Computed values

- an O vacancy near the interface of amorphous SiO2 on amorphous InGaZnO4, 5.5 Å into the amorphous SiO2 from interface 1, total charge 0, reaction: Si-Si + H2 → Si-H + H-Si: HISS + transition-state theory with a kT/h prefactor (remark: one path at one site in one model; may include a change elsewhere in the stack; not checked against measurements) log10(k_forward [s⁻¹]), ZPE included, at 125 °C -18.5, log10(k_forward [s⁻¹]), ZPE included, at 400 °C -5.4, log10 of the reverse-reaction rate per second with zero-point vibrational energy correction, 125 °C -22.9, log10 of the reverse-reaction rate per second with zero-point vibrational energy correction, 400 °C -8.0